Calculated properties

According to DFT-r2SCAN, CaY2Au2ZnIn3 in Imm2 has a volume of 23 Å³/atom.

According to DFT-HSE06, neutral V_{In} (site 5 of 8) in In8PAs3Sb4 in Pm (32 atoms/cell) has a computed occupied-unoccupied gap of 0.000 eV.

According to rev-vdW-DF2, the (10-10) Ca2Pd6As3 surface in P-62m (12.6 Å thick) has a computed band gap E_g of 0.0 eV.

According to DFT-PBEsol, Rb2I2Cl11F in P1 (middle pair) (remark: doubtful: the cells may differ in a second way, such as a distortion that only some of them made, so their differences needn't come from the stated change) has a computed largest spacing between adjacent energy levels near the Fermi level of 2.137 eV and a computed occupied-unoccupied gap of 2.137 eV.

According to HSE06+D3(BJ), neutral Sn_{S} (site 2 of 4) in ZrSnPt2S8 in P-3m1 (36 atoms/cell) has a total magnetization of the cell of 0.000 Bohr magnetons and a maximum local spin moment of 0.000 Bohr magnetons.

At the DFT-PBEsol level, Rh3AuZn4 in Pmmm shows a near-Fermi-level density of states (DOS, window half-width ≈ 0.4 eV) of 0.364 states/eV per atom.

At the DFT-PBEsol level, the (001) surface of NiCu in C2/m (15.4 Å film) shows an average nearest-neighbor distance of 2.418 Å, a film thickness t from the outermost nuclear positions of 14.69 Å and a shortest nearest-neighbor distance of 2.374 Å.

According to AM05, the (10-10) surface of Ta2Ni3Zn in P63/mmc (12.6 Å film) has an electron work function of 4.0 eV.

At the DFT-r2SCAN level, Pb_{Co} in Co3Si in P63/mmc (1/18 substitution) shows an a-axis lattice constant of 4.994 Å, a lattice parameter c of 3.993 Å, an average distance from the dopant site to its 12 nearest neighbors of 2.606 Å and an atomic volume change ΔΩ/Ω_0 of 5.992 %.

At the HSEsol level, a nanosheet of Zr2S3Se in Pmn21 (1 monolayer) shows a computed band gap E_g of 1.5 eV.

According to DFT-PBEsol, S substituting for Cl in a sheet of MnSn2O2Cl2 (1 in 10) (remark: not the ground state) has a computed largest spacing between adjacent energy levels near the Fermi level of 0.482 eV and a computed occupied-unoccupied gap of 0.000 eV.

According to DFT-HSE06, Ca substituting for Pb (site 2 of 2) in Pb3O4 in Pbam (1 in 12) has a computed largest spacing between adjacent energy levels near the Fermi level of 2.141 eV and a computed occupied-unoccupied gap of 2.141 eV. Measurements on undoped Pb3O4 (red lead, P42/mbc) find a band gap of 2.25 eV.

According to DFT-r2SCAN, W_{Ti} (next to 4 Co, 1 Ir and 9 Ti) in Ti4IrCo in P4/mmm (1/16 substitution) has a substitution energy of 0.5 eV.

According to PET-OMat-S (machine-learned potential), the (010) Mo2C surface in Pnnm (5.2 Å thick) has a surface energy per unit area of 2.8 J/m2.

At the mBEEF level, neutral V_{Nb} (site 1 of 5) in Nb14MoRh in P4/mmm (32 atoms/cell) shows a near-Fermi-level density of states (DOS, window half-width ≈ 0.4 eV) of 1.094 states/eV per atom.

According to DFT-r2SCAN, Li2ZnGeS4 in Fmm2 has an a-axis lattice constant of 7.454 Å, a b of 7.457 Å, a lattice parameter c of 11.32 Å, a ρ of 2.958 g cm⁻³, an average nearest-neighbor distance of 2.285 Å and an avg. distance from Zn to its 4 NNs of 2.357 Å. Experimentally, Li2ZnGeS4 (α, orthorhombic) has a density of 2.922 g/cm³ (X-ray density).

At the DFT-PBEsol level, neutral V_{S} in a sheet of PtS2 (36 atoms/cell) (remark: doubtful) shows an electron affinity (EA) of 4.9 eV.

At the DFT-r2SCAN level, Y_{In} in In6GaN7 in R-3 (1/12 substitution) shows an a-axis lattice constant of 8.635 Å, a lattice parameter c of 8.008 Å, an average distance from the dopant site to its 6 nearest neighbors of 2.377 Å and an atomic volume change ΔΩ/Ω_0 of 1.318 %.

According to DFT-r2SCAN, the (11-20) Ti2InS surface in R3m (10.0 Å thick) has a near-Fermi-level density of states (DOS, window half-width ≈ 0.2 eV) of 0.684 states/eV per atom.

According to DFT-HSE06, the (110) Ti2TaIr surface in P4/mmm (6.5 Å thick) has a near-Fermi-level density of states (DOS, window half-width ≈ 0.2 eV) of 0.560 states/eV per atom.

According to r2SCAN+rVV10, neutral V_{Au} (next to 8 Al and 3 Au) in CoAu3Al6 in P3m1 (40-site supercell, all Δμ = 0 relative to the elemental phases) (remark: doubtful) has an E_f of 1.3 eV.

At the BEEF-vdW level, the (001) Au8Sn surface in I4/mmm (8.2 Å thick) (remark: doubtful) shows a near-Fermi-level density of states (DOS, window half-width ≈ 0.2 eV) of 0.269 states/eV per atom.

According to r2SCAN+D3(BJ), Sr2Ir2GaSi in P4mm has a near-Fermi-level density of states (DOS, window half-width ≈ 0.4 eV) of 0.435 states/eV per atom.

At the DFT-PBEsol level, the (110) MgLa2 surface in P4/mmm (10.6 Å thick) shows a surface energy per unit area of 0.9 J/m2.

At the DFT-r2SCAN level, Pb_{Ge} (site 1 of 3) in RhGe4 in P3121 (1/24 substitution) shows an a-axis lattice constant of 6.251 Å, a lattice parameter c of 7.892 Å, an average distance from the dopant site to its 9 nearest neighbors of 2.914 Å and an atomic volume change ΔΩ/Ω_0 of 1.928 %.

According to DFT-HSE06, the (10-10) Cu5Al surface in P-62m (3.8 Å thick) has an electron work function of 4.1 eV.

At the MACE-MPA-0 (machine-learned potential) level, Ti3AuAl2 in P4/mmm shows a lowest zone-center optical phonon frequency (negative if imaginary) of 78.12 cm⁻¹.

At the DFT-HSE06 level, Ta2Ru5Co in P4/mmm shows a ΔH_f of -0.2 eV per atom.

According to DFT-PBEsol, neutral V_{As} (site 2 of 4) in Ga2AlAs2Sb in Pm (24-site supercell, all Δμ = 0 relative to the elemental phases) has an E_f of 3.3 eV.

At the HISS level, the (10-10) LaIr2PdAl4 surface in R-3m (6.1 Å thick) shows an electron work function of 3.4 eV.

At the HSE12 level, the (11-20) Cr2GaC surface in R-3m (5.7 Å thick) (remark: doubtful) shows an electron work function of 4.1 eV.

According to DFT-r2SCAN, Ba2AgCu3As4 in P-4m2 has an a-axis lattice constant of 4.496 Å and a lattice parameter c of 10.27 Å.